DFT results

| Crystal | Case | Functional | Remark | Result |
|---|---|---|---|---|
| gas-phase electron-impact dissociative ionization MoCl₂(CO)₃ + e⁻ → Cl⁺ + MoCl(CO)₃ + 2e⁻ | - | PBE0-D3(BJ)//ωB97X-D3(BJ) | not checked against measurements; a ground state's spin is unsure | thermochemical threshold at 0 K 16.02 eV |
| substitutional Mg atom in the top layer of Ir(100) | - | rev-vdW-DF2 | the real surface reconstructs, unlike this one | h_Mg above the clean-surface top atomic plane 0.43 Å; deviation of the magnesium atom from the regular lattice position 0.43 Å; shortest Mg–Ir distance 2.83 Å; q_Bader(Mg) 1.45 e; Δr_max (host atoms) 0.07 Å |
| one absorbed water molecule (undissociated or split into a hydroxyl pair) in amorphous InGaZnO₄ at a reduced mass density of 4.75 g/cm³ | - | DD-PBE0 | a learned potential made the glass; not checked against measurements, and a related check on crystals missed | standard deviation over sites beside voids of the energy as two hydroxyls less that as the whole molecule 0.30 eV |
| Hf₀.₅Zr₀.₅O₂ in the polar orthorhombic Pca2_1 structure with Ca replacing 3.12% of the cations and O vacancies on 1.56% (compensating) and 1.56% (uncompensated) of the O sites | stress-free, one quasi-random Zr16Hf15CaO62 cell, lowest unconstrained path found for polarization reversal in 32 formula units | r2SCAN | not checked against measurements; the saddle is unconfirmed; a path that begins at a vacancy wasn't tried | polarization reversal barrier 42.3 meV per formula unit |